Computed values

Q: What does r2SCAN-D4/SMD//B3LYP-D4 give for the aqueous cleavage of the Ge-S bond of GeH2(OH)-SGeH3 (a cluster model of GeS2) by H3PO4 (3 further explicit waters, etchant at 1 mol/L, direct path with no adduct) (remark: this method missed its lab check)?
A: The Gibbs energy barrier at 25 °C (largest rise from the reactants or any minimum reached first) is 68.9 kJ/mol and the log10 of the Eyring rate per bond in s⁻¹ (25 °C, 1 mol/L of etchant) is 0.7.

Task: estimate the LAK on r2SCAN geometries result for an In atom (bonded to 6 O at 2.11 to 2.44 Å) (the higher in coupling of 2 such) in amorphous InGaZnO_x (In/Ga/Zn molar ratio 2/1/1) (defect-free, melt-quenched sample 4) (remark: such values missed their lab check, which had only other elements; a learned potential made the glass).
Answer: quadrupole coupling C_Q of ¹¹⁵In 52 MHz